Li2ZnSiSe2Te2 (C2) by HSE06 => formation energy -0.78 eV per atom
Y$_5$Si$_3$ (I4/mcm, No. 140), neutral N interstitial (N$_{i}$), supercell size: 32 atoms by HSE06 => density of states within about 0.4 eV of the Fermi level 0.747 states/eV per atom